DFT results

DFT-PBE predicts that a (112̄0) slab of C2 Sc1 Ta1 [R3̄m] (9.6 Å slab) has a specific surface energy of 3.08 J/m^2.
DFT-r2SCAN predicts that a (1 0 0) slab of La1 Rh1 Si3 [I4mm] (8.5 Å slab) has a specific surface energy of 1.22 J/m^2.